{"formula": "SiMe3(NHSiMe3) adsorbed on aminated monoclinic HfO2(001), with 3.8 bridging NH2 and 3.8 bridging OH per nm²", "case": "coverage 0.95 per nm², intact", "xc": "r2SCAN+rVV10", "remark": "the surface is metastable, as it has a lower form", "shortest bond from adsorbate H to surface Hf [Å]": 2.74, "N-H(ads)···O hydrogen bond length (shortest, H···O) [Å]": 1.94, "largest adsorption-induced change in N-H bond length [Å]": 0.015, "largest adsorption-induced change in Si-N bond length [Å]": -0.010}